NiPd<sub>4</sub>Cu<sub>5</sub> in #123
functional: r²SCAN
plasma frequency: 5.02 eV
rms Fermi velocity: 4.61 ×10⁵ m/s
resistivity times mean free path: 12.3 ×10⁻¹⁶ Ω m²
lowest plasma frequency: 4.84 eV
highest plasma frequency: 5.10 eV
resistivity times mean free path along best axis: 11.7 ×10⁻¹⁶ Ω m²

LaYBi<sub>2</sub> in #166
functional: r2SCAN+rVV10
plasma frequency: 1.58 eV
rms Fermi velocity: 5.50 ×10⁵ m/s
resistivity times mean free path: 111 ×10⁻¹⁶ Ω m²
lowest plasma frequency: 1.56 eV
highest plasma frequency: 1.59 eV
resistivity times mean free path along best axis: 111 ×10⁻¹⁶ Ω m²

HfNb<sub>4</sub>In in #65
functional: r²SCAN
plasma frequency: 3.75 eV
rms Fermi velocity: 3.90 ×10⁵ m/s
resistivity times mean free path: 14.6 ×10⁻¹⁶ Ω m²
lowest plasma frequency: 3.47 eV
highest plasma frequency: 4.00 eV
resistivity times mean free path along best axis: 12.4 ×10⁻¹⁶ Ω m²

MnFe3 in P-6m2
functional: r²SCAN
plasma frequency: 6.31 eV
rms Fermi velocity: 4.93 ×10⁵ m/s
resistivity times mean free path: 8.12 ×10⁻¹⁶ Ω m²
lowest plasma frequency: 6.27 eV
highest plasma frequency: 6.33 eV
resistivity times mean free path along best axis: 7.54 ×10⁻¹⁶ Ω m²

Mg<sub>2</sub>Cu<sub>2</sub>Au<sub>3</sub> in #65
functional: r²SCAN
plasma frequency: 7.49 eV
rms Fermi velocity: 10.8 ×10⁵ m/s
resistivity times mean free path: 9.96 ×10⁻¹⁶ Ω m²
lowest plasma frequency: 6.64 eV
highest plasma frequency: 7.95 eV
resistivity times mean free path along best axis: 8.51 ×10⁻¹⁶ Ω m²

Nb<sub>2</sub>Cr<sub>3</sub>Mn in #194
functional: r²SCAN
plasma frequency: 1.72 eV
rms Fermi velocity: 1.42 ×10⁵ m/s
resistivity times mean free path: 25.8 ×10⁻¹⁶ Ω m²
lowest plasma frequency: 1.62 eV
highest plasma frequency: 1.77 eV
resistivity times mean free path along best axis: 24.8 ×10⁻¹⁶ Ω m²

Pd<sub>7</sub>Au<sub>3</sub>In in #1
functional: r²SCAN
plasma frequency: 4.83 eV
rms Fermi velocity: 6.10 ×10⁵ m/s
resistivity times mean free path: 13.7 ×10⁻¹⁶ Ω m²
lowest plasma frequency: 4.18 eV
highest plasma frequency: 5.15 eV
resistivity times mean free path along best axis: 12.6 ×10⁻¹⁶ Ω m²

V<sub>6</sub>GaAl in #200
functional: r²SCAN
plasma frequency: 2.50 eV
rms Fermi velocity: 1.92 ×10⁵ m/s
resistivity times mean free path: 16.7 ×10⁻¹⁶ Ω m²

Ti8Au2C3N3 in P-3m1
functional: r²SCAN
plasma frequency: 2.23 eV
rms Fermi velocity: 3.28 ×10⁵ m/s
resistivity times mean free path: 34.3 ×10⁻¹⁶ Ω m²
lowest plasma frequency: 1.41 eV
highest plasma frequency: 2.54 eV
resistivity times mean free path along best axis: 26.7 ×10⁻¹⁶ Ω m²

NbCuSn in #62
functional: r²SCAN
plasma frequency: 1.88 eV
rms Fermi velocity: 4.77 ×10⁵ m/s
resistivity times mean free path: 69.4 ×10⁻¹⁶ Ω m²
lowest plasma frequency: 1.77 eV
highest plasma frequency: 2.04 eV
resistivity times mean free path along best axis: 61.6 ×10⁻¹⁶ Ω m²

Ni3P2 in C2/m
functional: r²SCAN
plasma frequency: 4.56 eV
rms Fermi velocity: 4.61 ×10⁵ m/s
resistivity times mean free path: 11.7 ×10⁻¹⁶ Ω m²
lowest plasma frequency: 3.81 eV
highest plasma frequency: 4.99 eV
resistivity times mean free path along best axis: 10.1 ×10⁻¹⁶ Ω m²

Ti<sub>2</sub>AuC in #63
functional: r²SCAN
plasma frequency: 3.25 eV
rms Fermi velocity: 2.87 ×10⁵ m/s
resistivity times mean free path: 14.9 ×10⁻¹⁶ Ω m²
lowest plasma frequency: 2.36 eV
highest plasma frequency: 3.87 eV
resistivity times mean free path along best axis: 11.7 ×10⁻¹⁶ Ω m²

La<sub>5</sub>ZnSn<sub>3</sub> in #193
functional: r²SCAN
plasma frequency: 2.15 eV
rms Fermi velocity: 2.75 ×10⁵ m/s
resistivity times mean free path: 32.2 ×10⁻¹⁶ Ω m²
lowest plasma frequency: 1.40 eV
highest plasma frequency: 3.15 eV
resistivity times mean free path along best axis: 15.9 ×10⁻¹⁶ Ω m²

BaAu2Si2 in Fddd
functional: r²SCAN
plasma frequency: 3.13 eV
rms Fermi velocity: 5.62 ×10⁵ m/s
resistivity times mean free path: 29.4 ×10⁻¹⁶ Ω m²
lowest plasma frequency: 2.66 eV
highest plasma frequency: 3.37 eV
resistivity times mean free path along best axis: 26.1 ×10⁻¹⁶ Ω m²

YPt<sub>3</sub>O<sub>6</sub> in #65
functional: r²SCAN
plasma frequency: 2.14 eV
rms Fermi velocity: 2.64 ×10⁵ m/s
resistivity times mean free path: 33.6 ×10⁻¹⁶ Ω m²
lowest plasma frequency: 0.95 eV
highest plasma frequency: 3.37 eV
resistivity times mean free path along best axis: 14.5 ×10⁻¹⁶ Ω m²

Yb2Pt in Pnma
functional: r²SCAN
plasma frequency: 1.81 eV
rms Fermi velocity: 2.32 ×10⁵ m/s
resistivity times mean free path: 37.2 ×10⁻¹⁶ Ω m²
lowest plasma frequency: 1.67 eV
highest plasma frequency: 1.95 eV
resistivity times mean free path along best axis: 33.4 ×10⁻¹⁶ Ω m²

Fe<sub>3</sub>CoAl<sub>4</sub> in #123
functional: r²SCAN
plasma frequency: 2.74 eV
rms Fermi velocity: 3.96 ×10⁵ m/s
resistivity times mean free path: 27.4 ×10⁻¹⁶ Ω m²
lowest plasma frequency: 2.65 eV
highest plasma frequency: 2.79 eV
resistivity times mean free path along best axis: 24.2 ×10⁻¹⁶ Ω m²

CoMnS<sub>4</sub> in #14
functional: r²SCAN
plasma frequency: 1.39 eV
rms Fermi velocity: 2.18 ×10⁵ m/s
resistivity times mean free path: 67.9 ×10⁻¹⁶ Ω m²
lowest plasma frequency: 1.22 eV
highest plasma frequency: 1.50 eV
resistivity times mean free path along best axis: 65.1 ×10⁻¹⁶ Ω m²

La<sub>2</sub>WMoC<sub>3</sub> in #8
functional: r²SCAN
plasma frequency: 2.90 eV
rms Fermi velocity: 4.21 ×10⁵ m/s
resistivity times mean free path: 25.7 ×10⁻¹⁶ Ω m²
lowest plasma frequency: 2.34 eV
highest plasma frequency: 3.39 eV
resistivity times mean free path along best axis: 20.6 ×10⁻¹⁶ Ω m²

Ca<sub>2</sub>Pd<sub>4</sub>Zn<sub>3</sub> in #64
functional: r²SCAN
plasma frequency: 3.63 eV
rms Fermi velocity: 5.16 ×10⁵ m/s
resistivity times mean free path: 20.7 ×10⁻¹⁶ Ω m²
lowest plasma frequency: 3.37 eV
highest plasma frequency: 3.80 eV
resistivity times mean free path along best axis: 18.4 ×10⁻¹⁶ Ω m²

Y<sub>2</sub>AlSi<sub>3</sub> in #69
functional: r²SCAN
plasma frequency: 4.78 eV
rms Fermi velocity: 5.82 ×10⁵ m/s
resistivity times mean free path: 13.2 ×10⁻¹⁶ Ω m²
lowest plasma frequency: 3.94 eV
highest plasma frequency: 5.33 eV
resistivity times mean free path along best axis: 11.0 ×10⁻¹⁶ Ω m²

La<sub>2</sub>AuGe<sub>2</sub> in #12
functional: r²SCAN
plasma frequency: 1.36 eV
rms Fermi velocity: 2.51 ×10⁵ m/s
resistivity times mean free path: 77.2 ×10⁻¹⁶ Ω m²
lowest plasma frequency: 1.29 eV
highest plasma frequency: 1.44 eV
resistivity times mean free path along best axis: 68.2 ×10⁻¹⁶ Ω m²

V<sub>10</sub>Mo in #12
functional: r²SCAN
plasma frequency: 3.23 eV
rms Fermi velocity: 2.03 ×10⁵ m/s
resistivity times mean free path: 11.0 ×10⁻¹⁶ Ω m²
lowest plasma frequency: 3.03 eV
highest plasma frequency: 3.57 eV
resistivity times mean free path along best axis: 9.54 ×10⁻¹⁶ Ω m²

Zr2Fe3Al in P63/mmc
functional: r²SCAN
plasma frequency: 1.79 eV
rms Fermi velocity: 1.81 ×10⁵ m/s
resistivity times mean free path: 29.9 ×10⁻¹⁶ Ω m²
lowest plasma frequency: 1.47 eV
highest plasma frequency: 1.93 eV
resistivity times mean free path along best axis: 25.7 ×10⁻¹⁶ Ω m²